crystal, theory, remark, result
interstitial hydrogen within the layer of free-standing single-layer 1T-ZrSe2, rev-vdW-DF2, depends on the cell's size; the same atoms are lower as another defect; not checked against measurements, formation energy when neutral (from H2 gas) 0.97 eV
Cs adatom on free-standing monolayer 2H-MoS2, r2SCAN+rVV10, depends on the cell's size; not checked against measurements, formation energy when neutral (from bcc Cs) -1.54 eV